DFT results

## h-BN [P63/mmc], sheet, 1 layer
r2SCAN+rVV10 results
ionization potential: 6.0 eV